Computed values

| Formula | Space group | Case | Functional | Remark | ³¹P Fermi contact hyperfine constant [MHz] | b(³¹P) (A∥ = a + 2b) [MHz] |
|---|---|---|---|---|---|---|
| zinc-blende GaP | F-43m | O on P's site next to a vacancy of Ga, charge -1, spin 1/2, about C1 symmetry, nucleus: P with 3 Ga at 2.32 to 2.36 Å, 3.44 Å from the atom with the most spin | r2SCAN on HSE06 geometries | the isotropic part lacks core polarization | 467 | 89.0 |